Simulation summary

At the RPBE//r²SCAN+rVV10 level, the etch step (*Si)2SiF2 → the surface without it + SiF2(g) (SiF2 leaving; once the site has reacted with 1 F2) on Si(111):F with one F per top Si (1.15 nm² cell) (remark: r2SCAN+rVV10 missed its lab check on barriers; a lower path may exist; an adsorbed atom starts beneath the surface; other bonds change too) shows a reverse barrier height referenced to the adsorbed products of 0.18 eV and a maximum energy climb along the path through desorption, from any state to a later one of 1.79 eV.

At the r²SCAN+rVV10 level, the reaction Ge2H6(g) → GeH3* + GeH3* (dissociative adsorption; GeH3 goes to the Ge atom and GeH3 to the Si atom) at the two atoms of one dimer (bare Ge and bare Si) on otherwise H-terminated Ge(001)-(2×1) (2.56 nm² cell) (remark: this method missed its lab check on barriers; other bonds change too; the product isn't quite the equation's) shows a backward reaction barrier of 1.21 eV.

According to rev-vdW-DF2//r²SCAN+rVV10, the etch step (*O)2SiF2 + Cl2(g) → (*O)SiClF2 + *OCl (Cl2 breaking the Si-O back bond) on α-quartz SiO₂(0001) slab at a geminal hydroxyl coverage of 9.7 OH/nm² (1.44 nm² cell) (remark: r2SCAN+rVV10 missed its lab check on barriers; a ligand bridges two atoms, which the equation doesn't show; a lower path may exist) has a ΔE‡_rev of 0.27 eV.